Compound; Symmetry; Case; Theory; Remark; Result
4H-SiC; -; B incorporated on the C sublattice neighboring the Si vacancy, on the hexagonal site of C and the quasi-cubic site of Si, net spin 1 μB at charge -2 and 0 μB at charge -3; HISS; "the same atoms are lower as another defect; such values missed their lab check"; "structural relaxation energy of the q = -2 state from the atomic positions of the q = -3 state 0.41 eV; mean number of phonons emitted (Huang–Rhys factor) on relaxing in charge state -2 from the charge -3 geometry 5.6; effective phonon frequency ħΩ for charge state -2 in the -2/-3 configuration coordinate diagram 66 meV; structural relaxation energy of the q = -3 state from the atomic positions of the q = -2 state 0.42 eV; mean number of phonons emitted (Huang–Rhys factor) on relaxing in charge state -3 from the charge -2 geometry 5.6; effective phonon frequency ħΩ for charge state -3 in the -2/-3 configuration coordinate diagram 69 meV"
ordered Hf₀.₅Zr₀.₅O₂; Pc; O vacancy neighboring the O vacancy, on the O site with 2 Hf + 2 Zr neighbours at a mean 2.19 Å and the O site with 2 Hf + 2 Zr neighbours at a mean 2.19 Å, net spin 1 μB at charge +1 and 0 μB at charge 0, in a metastable form at charge +1; r2SCAN; such values missed their lab check; "structural relaxation energy of the q = +1 state from the atomic positions of the q = 0 state 0.71 eV; mean number of phonons emitted (Huang–Rhys factor) on relaxing in charge state +1 from the charge 0 geometry 22; effective phonon frequency ħΩ for charge state +1 in the +1/0 configuration coordinate diagram 23 meV; structural relaxation energy of the q = 0 state from the atomic positions of the q = +1 state 0.74 eV; mean number of phonons emitted (Huang–Rhys factor) on relaxing in charge state 0 from the charge +1 geometry 22; effective phonon frequency ħΩ for charge state 0 in the +1/0 configuration coordinate diagram 24 meV"
β-Ga2O3; C2/m; Mg on Ga's site next to a vacancy of Ga, on the Ga site with 4 O neighbours at a mean 1.84 Å and the Ga site with 4 O neighbours at a mean 1.84 Å, net spin 2 μB at charge +2 and 1 μB at charge +1; HISS; "the same atoms are lower as another defect; such values missed their lab check"; "structural relaxation energy of the q = +2 state from the atomic positions of the q = +1 state 1.47 eV; mean number of phonons emitted (Huang–Rhys factor) on relaxing in charge state +2 from the charge +1 geometry 36; effective phonon frequency ħΩ for charge state +2 in the +2/+1 configuration coordinate diagram 36 meV; structural relaxation energy of the q = +1 state from the atomic positions of the q = +2 state 1.57 eV; mean number of phonons emitted (Huang–Rhys factor) on relaxing in charge state +1 from the charge +2 geometry 36; effective phonon frequency ħΩ for charge state +1 in the +2/+1 configuration coordinate diagram 40 meV"
anatase TiO₂; I4₁/amd; Mg incorporated on the Ti sublattice, net spin 1 μB at charge +1 and 0 μB at charge 0; r2SCAN; "the same atoms are lower as another defect; from an extrapolated curve; such values missed their lab check"; "structural relaxation energy of the q = +1 state from the atomic positions of the q = 0 state 0.78 eV; mean number of phonons emitted (Huang–Rhys factor) on relaxing in charge state +1 from the charge 0 geometry 18"
β-Si₃N₄; -; P incorporated on the Si sublattice neighboring P incorporated on the Si sublattice, net spin 1 μB at charge +1 and 0 μB at charge 0, in a metastable form at charge 0; HSE06; "one charge is never the lowest (negative U); such values missed their lab check"; "structural relaxation energy of the q = +1 state from the atomic positions of the q = 0 state 1.47 eV; mean number of phonons emitted (Huang–Rhys factor) on relaxing in charge state +1 from the charge 0 geometry 32; effective phonon frequency ħΩ for charge state +1 in the +1/0 configuration coordinate diagram 41 meV; structural relaxation energy of the q = 0 state from the atomic positions of the q = +1 state 1.44 eV; mean number of phonons emitted (Huang–Rhys factor) on relaxing in charge state 0 from the charge +1 geometry 32; effective phonon frequency ħΩ for charge state 0 in the +1/0 configuration coordinate diagram 40 meV"
m-HfO₂; -; Si incorporated on the Hf sublattice neighboring the O vacancy, on the O site with 3 Hf neighbours at a mean 2.08 Å, net spin 0 μB at charge +2 and 1 μB at charge +1; HSE06; "one charge is never the lowest (negative U); such values missed their lab check"; "structural relaxation energy of the q = +2 state from the atomic positions of the q = +1 state 1.44 eV; mean number of phonons emitted (Huang–Rhys factor) on relaxing in charge state +2 from the charge +1 geometry 59; effective phonon frequency ħΩ for charge state +2 in the +2/+1 configuration coordinate diagram 21 meV; structural relaxation energy of the q = +1 state from the atomic positions of the q = +2 state 1.28 eV; mean number of phonons emitted (Huang–Rhys factor) on relaxing in charge state +1 from the charge +2 geometry 51; effective phonon frequency ħΩ for charge state +1 in the +2/+1 configuration coordinate diagram 21 meV"
rutile SnO₂; -; Al incorporated on the Sn sublattice, net spin 2 μB at charge +1 and 1 μB at charge 0; HSE06; "from an extrapolated curve; such values missed their lab check"; "structural relaxation energy of the q = +1 state from the atomic positions of the q = 0 state 1.09 eV; mean number of phonons emitted (Huang–Rhys factor) on relaxing in charge state +1 from the charge 0 geometry 33"
alpha-quartz SiO2; P3221; B on Si's site next to interstitial Cu, net spin 1 μB at charge -1 and 0 μB at charge -2, in a metastable form at charge -2; HISS; "one charge is never the lowest (negative U); such values missed their lab check"; "structural relaxation energy of the q = -1 state from the atomic positions of the q = -2 state 1.56 eV; mean number of phonons emitted (Huang–Rhys factor) on relaxing in charge state -1 from the charge -2 geometry 36; effective phonon frequency ħΩ for charge state -1 in the -1/-2 configuration coordinate diagram 37 meV; structural relaxation energy of the q = -2 state from the atomic positions of the q = -1 state 1.71 eV; mean number of phonons emitted (Huang–Rhys factor) on relaxing in charge state -2 from the charge -1 geometry 37; effective phonon frequency ħΩ for charge state -2 in the -1/-2 configuration coordinate diagram 41 meV"
w-AlN; -; P incorporated on the N sublattice, net spin 0 μB at charge +2 and 1 μB at charge +1, in a metastable form at charge +2; HISS; "a lower electronic state was found; such values missed their lab check"; "structural relaxation energy of the q = +2 state from the atomic positions of the q = +1 state 1.37 eV; structural relaxation energy of the q = +1 state from the atomic positions of the q = +2 state 3.45 eV"
zinc-blende GaP; F-43m; Ti on Ga's site, net spin 0 μB at charge +1 and 1 μB at charge 0; HSE06; such values missed their lab check; "structural relaxation energy of the q = +1 state from the atomic positions of the q = 0 state 0.16 eV; mean number of phonons emitted (Huang–Rhys factor) on relaxing in charge state +1 from the charge 0 geometry 5.2; effective phonon frequency ħΩ for charge state +1 in the +1/0 configuration coordinate diagram 28 meV; structural relaxation energy of the q = 0 state from the atomic positions of the q = +1 state 0.16 eV; mean number of phonons emitted (Huang–Rhys factor) on relaxing in charge state 0 from the charge +1 geometry 5.2; effective phonon frequency ħΩ for charge state 0 in the +1/0 configuration coordinate diagram 29 meV"
cubic In₂O₃; -; N incorporated on the O sublattice neighboring the In vacancy, on the In site with 6 O neighbours at a mean 2.19 Å, net spin 1 μB at charge +3 and 0 μB at charge +2; r2SCAN; "it has rearranged away from the named sites; one charge is never the lowest (negative U); the same atoms are lower as another defect; one charge would lose its carrier to a band; from an extrapolated curve; such values missed their lab check"; "structural relaxation energy of the q = +3 state from the atomic positions of the q = +2 state 0.48 eV; mean number of phonons emitted (Huang–Rhys factor) on relaxing in charge state +3 from the charge +2 geometry 15"
α-Al₂O₃; R3̄c; Re incorporated on the Al sublattice, net spin 1 μB at charge -3 and 0 μB at charge -4; HSE06; "one charge is never the lowest (negative U); an unsure charge correction; such values missed their lab check"; "structural relaxation energy of the q = -3 state from the atomic positions of the q = -4 state 1.32 eV; mean number of phonons emitted (Huang–Rhys factor) on relaxing in charge state -3 from the charge -4 geometry 35; effective phonon frequency ħΩ for charge state -3 in the -3/-4 configuration coordinate diagram 29 meV; structural relaxation energy of the q = -4 state from the atomic positions of the q = -3 state 1.25 eV; mean number of phonons emitted (Huang–Rhys factor) on relaxing in charge state -4 from the charge -3 geometry 27; effective phonon frequency ħΩ for charge state -4 in the -3/-4 configuration coordinate diagram 37 meV"